GeSi7 (R-3m), under +0.8% of biaxial strain in the (0001) plane ({111} on the underlying cubic axes)
functional: revTPSS
average DOS within approximately ±0.4 eV of the Fermi level: 0.454 states/eV per atom